DFT results

Crystal & Space group & Case & Theory & Near-Fermi-level density of states (DOS, window half-width ≈ 0.2 eV) [states/eV per atom] \\
\hline
Ti$_2$Pt$_3$Zn$_2$ & R$\bar{3}$m, #166 & (0001) face, 19.9 Å film & hybrid DFT (HSE06) & 0.294 \\